Compound & System & Method & Remark & O-O bond length [Å] & Highest harmonic wavenumber of the defect's atoms, with the host held [cm-1] & Mean Bader charge of that O [e] \\
\hline
O at an interstitial site in a-InGaZnO$_4$ & charge 0, as a peroxide ion, with O bonded to Ga at 1.94 Å, Ga at 2.32 Å, and O bonded to Ga at 1.89 Å, Zn at 2.27 Å, Zn at 2.36 Å & r2SCAN & a learned potential made the glass & 1.497 & 836 & -0.71 \\